Simulation summary

tetragonal PtS, (001) biaxial strain, ε = -3% by DFT (PBEsol) => out-of-plane strain normal to (001) 2.675 %
NiP4Si3 (space group #121), (001) biaxial strain, ε = -3% by DFT (PBEsol) => out-of-plane strain normal to (001) 2.886 %
Al2PAs (space group P-4m2), +2% biaxial strain in the (001) plane by DFT (PBEsol) => out-of-plane strain normal to (001) -2.093 %
tetragonal O3PbTi, (001) biaxial strain, ε = -1.6% by DFT (PBEsol) => out-of-plane strain normal to (001) 5.564 %
PbFCl-type CaClF, (001) biaxial strain, ε = +3% by DFT (PBEsol) => out-of-plane strain normal to (001) -3.503 %
InAlSb2 (space group P-4m2), -1.5% biaxial strain in the (001) plane by DFT (PBEsol) => out-of-plane strain normal to (001) 1.587 %
B2AsSb (space group P-4m2), +1.2% biaxial strain in the (001) plane by DFT (PBEsol) => out-of-plane strain normal to (001) -0.691 %
O2Os (space group #136), (001) biaxial strain, ε = +1% by DFT (PBEsol) => out-of-plane strain normal to (001) -0.682 %